{"compound": "HfZr4TiSi4", "space_group": "P4/m", "system": "(121) facet", "method": "DFT-r2SCAN", "surface energy per unit area [J/m2]": 1.99}
{"compound": "Ag8In7RhTe8Se8", "space_group": "C2", "system": "(021) facet", "method": "r²SCAN+rVV10", "surface energy per unit area [J/m2]": 0.45}